Simulation summary

When [Ru(C$_5$HF$_6$O$_2$)(H$_2$O)$_4$]²⁺ in aqueous solution (octahedral, doublet, ligand bound by 2 carbonyl O; ligand, in any protonation state: hexafluoroacetylacetonate) is calculated with ωB97M-V/SMD//B3LYP-D4 with 12 explicit outer waters, the total intrinsic atomic orbital charge on the outer waters is 0.72 e.
When [CoCl$_2$(H$_2$O)$_4$] dissolved in water (geometry: octahedral, multiplicity: 4) is calculated with ωB97M-V/SMD//B3LYP-D4 with 12 explicit outer waters, the total intrinsic atomic orbital charge on the outer waters is 0.18 e.
When [Cu(C$_2$HO$_4$)(H$_2$O)$_2$] dissolved in water (roughly seesaw, singlet, ligand bound by 2 carboxyl O, protonated at carboxyl O; ligand, in any protonation state: oxalate) is calculated with ωB97M-V/SMD//B3LYP-D4 with 12 explicit outer waters, the total intrinsic atomic orbital charge on the outer waters is 0.13 e.
We ran ωB97M-V/SMD//B3LYP-D4 with 12 explicit outer waters on aqueous [CeF(OH)(H2O)6]⁺ (dodecahedral, doublet) and found that its total intrinsic atomic orbital charge on the outer waters is 0.21 e.
We ran ωB97M-V/SMD//B3LYP-D4 with 12 explicit outer waters on aqueous [Cu(C3H6NO2)(H2O)] (T-shaped, singlet, ligand bound by 1 amine N and 1 carboxyl O; ligand, in any protonation state: L-alaninate) and found that its total intrinsic atomic orbital charge on the outer waters is -0.04 e.
We ran ωB97M-V/SMD//B3LYP-D4 with 12 explicit outer waters on aqueous [Ni(C2H3O2)2(H2O)3] (octahedral, triplet, ligand bound by 3 carboxyl O; ligand, in any protonation state: acetate) and found that its total intrinsic atomic orbital charge on the outer waters is -0.03 e.
When aqueous [Ce(HO2)(H2O)6]²⁺ (square antiprismatic, doublet, ligand bound by 1 O and 1 OH, protonated at coordinated O; ligand, in any protonation state: peroxide) is calculated with ωB97M-V/SMD//B3LYP-D4 with 12 explicit outer waters, the total intrinsic atomic orbital charge on the outer waters is 0.57 e.
When [Fe(CN)(H$_2$O)$_5$]²⁺ in aqueous solution (octahedral, sextet, ligand bound by 1 C; ligand, in any protonation state: cyanide) is calculated with ωB97M-V/SMD//B3LYP-D4 with 12 explicit outer waters (remark: a structure keeps a stray imaginary mode), the total intrinsic atomic orbital charge on the outer waters is 0.84 e.